Computed values

CsMnP (P4/nmm)
functional: r²SCAN
Neel temperature: 321 K

tetragonal W2Co (I4/mcm)
functional: r²SCAN
remark: The state that began with all its spins parallel has lost its moments, and lies 2.5 meV per spin above this order in r2SCAN, which is far less than parallel spins do in the model. So its spins don't follow the model, and none of these values can be relied on
Neel temperature: 116 K
mean field temperature: 178 K
Curie Weiss temperature: -54 K
slowest magnon speed: 32 km/s